RbPdPu₂S₄ (space group Cmcm) was studied in r²SCAN, where its Vzz(Rb) equals -1.97 ×10²¹ V/m², its Rb quadrupolar asymmetry parameter ηQ equals 0.15, its Rb quadrupolar coupling magnitude equals 6.36 MHz and its highest ν_NQR(Rb) equals 3.19 MHz.
Within r²SCAN+U, ZnFe₂AsO₄ (space group C2/c) is found to have a Vzz(Zn) of -16.3 ×10²¹ V/m², a Zn quadrupolar asymmetry parameter ηQ of 0.36, a Zn quadrupolar coupling magnitude of 48.0 MHz, a highest ν_NQR(Zn) of 14.0 MHz, a Vzz(As) of -33.4 ×10²¹ V/m² and an As quadrupolar asymmetry parameter ηQ of 0.03.
AgNi₂GaF₈ (space group Cmmm) was studied in r²SCAN+U, where its Vzz(Ga) equals 4.96 ×10²¹ V/m², its Ga quadrupolar asymmetry parameter ηQ equals 0.60, its Ga quadrupolar coupling magnitude equals 20.5 MHz and its highest ν_NQR(Ga) equals 10.9 MHz.
Within r²SCAN, LaAuGa (space group Pnma) is found to have a Vzz(La) of 1.99 ×10²¹ V/m², a La quadrupolar asymmetry parameter ηQ of 0.25, a La quadrupolar coupling magnitude of 9.90 MHz, a highest ν_NQR(La) of 2.11 MHz, a Vzz(Ga) of 7.08 ×10²¹ V/m² and a Ga quadrupolar asymmetry parameter ηQ of 0.04.